Calculations on a Ru-for-Hf substitution (Ru_Hf) in baddeleyite-type HfO2 (total spin moment of 1 μB in the -1 charge state and 0 μB in the -2 charge state) with HSE06 (remark: such values missed their lab check) yield a lattice relaxation energy in charge state -1, starting from the relaxed structure of charge state -2 of 0.96 eV, a HR factor, q = -1, starting at the q = -2 geometry of 21, a ħΩ (charge -1, -1/-2 configuration coordinate) of 37 meV, a lattice relaxation energy in charge state -2, starting from the relaxed structure of charge state -1 of 0.91 eV, a HR factor, q = -2, starting at the q = -1 geometry of 21 and a ħΩ (charge -2, -1/-2 configuration coordinate) of 35 meV.

Calculations on Cu on In's site in bixbyite In2O3 [Ia-3] (on the In site with 6 O neighbours at a mean 2.19 Å, net spin 2 μB at charge 0 and 1 μB at charge -1, in a metastable form at charge 0) with r²SCAN (remark: such values missed their lab check) yield a lattice relaxation energy in charge state 0, starting from the relaxed structure of charge state -1 of 0.77 eV, a HR factor, q = 0, starting at the q = -1 geometry of 19, a ħΩ (charge 0, 0/-1 configuration coordinate) of 33 meV, a lattice relaxation energy in charge state -1, starting from the relaxed structure of charge state 0 of 0.82 eV, a HR factor, q = -1, starting at the q = 0 geometry of 23 and a ħΩ (charge -1, 0/-1 configuration coordinate) of 30 meV.

Calculations on a W-for-Zr substitution (W_Zr) in monoclinic ZrO2 [P2_1/c, #14] (total spin moment of 2 μB in the 0 charge state and 3 μB in the -1 charge state) with HSE06 (remark: from an extrapolated curve; such values missed their lab check) yield a lattice relaxation energy in charge state -1, starting from the relaxed structure of charge state 0 of 1.23 eV and a HR factor, q = -1, starting at the q = 0 geometry of 42.

With r²SCAN, we obtain for Pb on Ga's site in wurtzite GaN [P63mc] (net spin 0 μB at charge +1 and 1 μB at charge 0) (remark: such values missed their lab check) a lattice relaxation energy in charge state +1, starting from the relaxed structure of charge state 0 of 0.64 eV, a HR factor, q = +1, starting at the q = 0 geometry of 9.4, a ħΩ (charge +1, +1/0 configuration coordinate) of 63 meV, a ħΩ (charge 0, +1/0 configuration coordinate) of 54 meV and a PL FWHM (0 K, hole capture, initial charge 0) of 0.48 eV.

Calculations on interstitial Fe in α-quartz SiO2 [P3221] (net spin 3 μB at charge -1 and 2 μB at charge -2, in a metastable form at charge -2) with HISS (remark: from an extrapolated curve; such values missed their lab check) yield a lattice relaxation energy in charge state -2, starting from the relaxed structure of charge state -1 of 3.03 eV.

Calculations on a H–Sn defect pair (H_i–Sn_Si) in diamond cubic Si (N↑ − N↓ equivalent to 0 μB at q = +1 and 1 μB at q = 0, higher-lying local minimum at q = 0) with HSE06 (remark: one charge is never the lowest (negative U); such values missed their lab check) yield a lattice relaxation energy in charge state +1, starting from the relaxed structure of charge state 0 of 0.08 eV, a HR factor, q = +1, starting at the q = 0 geometry of 6.8, a ħΩ (charge +1, +1/0 configuration coordinate) of 11 meV, a lattice relaxation energy in charge state 0, starting from the relaxed structure of charge state +1 of 0.06 eV, a HR factor, q = 0, starting at the q = +1 geometry of 4.7 and a ħΩ (charge 0, +1/0 configuration coordinate) of 13 meV.

Calculations on a Ga-for-Al substitution (Ga_Al) in alpha-Al2O3 [R-3c, #167] (total spin moment of 0 μB in the 0 charge state and 1 μB in the -1 charge state) with r²SCAN (remark: one charge is never the lowest (negative U); such values missed their lab check) yield a lattice relaxation energy in charge state 0, starting from the relaxed structure of charge state -1 of 1.96 eV, a HR factor, q = 0, starting at the q = -1 geometry of 34, a ħΩ (charge 0, 0/-1 configuration coordinate) of 52 meV, a ħΩ (charge -1, 0/-1 configuration coordinate) of 44 meV and a PL FWHM (0 K, hole capture, initial charge -1) of 0.80 eV.

Calculations on a Pt-for-Hf substitution (Pt_Hf) in ordered Hf0.5Zr0.5O2 [Pc, #7] (N↑ − N↓ equivalent to 0 μB at q = -2 and 1 μB at q = -3, higher-lying local minimum at q = -2) with HSE06 (remark: it has rearranged away from the named sites; one charge is never the lowest (negative U); such values missed their lab check) yield a lattice relaxation energy in charge state -2, starting from the relaxed structure of charge state -3 of 1.78 eV, a HR factor, q = -2, starting at the q = -3 geometry of 41, a ħΩ (charge -2, -2/-3 configuration coordinate) of 39 meV, a lattice relaxation energy in charge state -3, starting from the relaxed structure of charge state -2 of 1.69 eV, a HR factor, q = -3, starting at the q = -2 geometry of 56 and a ħΩ (charge -3, -2/-3 configuration coordinate) of 27 meV.